First-principles data

With BEEF-vdW, we obtain for the (001) surface of FeCo4Ni8 (C2/m) (10.1 Å film) (remark: doubtful: it includes the strain energy of another functional's geometry) a surface energy γ of 2.62 J/m².
Calculations on the (10-10) surface of ScPdGa (P-62m) (6.3 Å film) with GGA-PBEsol yield a surface energy γ of 1.80 J/m².
Calculations on a (11$\bar{2}$0) slab of molybdenum ruthenium germanide MoRuGe (P$\bar{6}$m2, #187) (t$_{film}$ = 6.3 Å) with MACE-MPA-0 (machine-learned potential) yield a surface energy γ of 2.14 J/m².
Calculations on a (100) slab of scandium rhodium cobalt silicide ScRhCoSi$_{2}$ (I$\bar{4}$m2, #119) (t$_{film}$ = 7.7 Å) with PET-OMat-S (machine-learned potential) yield a surface energy γ of 2.01 J/m².